First-principles data

At the r2SCAN level, TaN in Fm-3m, cubic (shear plane (111), shear direction [11-2], remaining stresses zero) (remark: in r2SCAN the structure is unstable, or nearly so, even before it's strained) shows a length of the most stretched Ta–N bond at 10.5% shear strain of 2.231 Å.